Relaxed structures from a DFT study of the gas-phase protolysis WBr4I + HI → WBr3I2 + HBr

They can include metastable forms and fragments. Learned potentials proposed many of the starting structures.

A free molecule (4 Br, 1 I and 1 W atoms, doublet), relaxed in ωB97X-D3(BJ):
6
pbc="F F F"
W 0.066 0.027 -0.019
Br 1.996 -0.955 0.952
Br 0.059 1.821 -1.575
Br 0.156 -1.576 -1.857
Br -0.079 1.615 1.827
I -2.199 -0.932 0.672
